According to r2SCAN+rVV10, the reaction As-Se + H2O → As-OH + H-Se of one molecule with one As-Se bond in As₂Se₃ in the amorphous state (one 2.43 Å bond taken as typical, in a 98° As–Se–As linkage with 3 Se on the attacked As and 2 As on the leaving-group Se, once the product has formed) (remark: a learned potential made the glass) has a r(As_attacked–Se_leaving) of 3.53 angstrom, a distance from the molecule-derived O to the attacked As site of 1.79 angstrom, a r(O_mol···H_transferred) of 5.77 angstrom and a distance d(Se–H) between the leaving and transferred atoms of 1.48 angstrom.